Crystal  Symmetry  Case  Method  Result
zinc-blende CdS  F-43m  neutral H interstitial, 32-atom cell, S-rich  SevenNet-l3i5 (machine-learned potential)  defect formation energy 0.73 eV
Mg$_3$Zn$_5$O$_8$ (magnesium zinc oxide)  Cm, No. 8  Ag incorporated on the Zn sublattice (site 4 of 4), 1 of 10 replaced  hybrid DFT (HSE06)  calculated widest gap near the Fermi level 1.555 eV; calculated gap between filled and empty levels 0.891 eV; net spin moment of the cell 1 μB; largest spin moment on one atom 0.362 μB